Calculated properties

formula & case & theory & d(Ru–H) [Å] & Ru-Ru bond length (min) [Å] & maximum bond distance r_max(Ru–Ru) [Å] & substrate–adsorbate bond distance d(Ru–Al) [Å] \\
\hline
clean Ru(0001) & surface Ru atom (bonded to H and 9 Ru, and to Al of the adsorbate; level with the adsorbate-free surface's top heavy atom; one of 3 alike) beside intact adsorbed AlH3(NMe3), surface coverage 0.99 nm⁻² & r²SCAN+rVV10 & 1.69 & 2.61 & 2.87 & 2.42 \\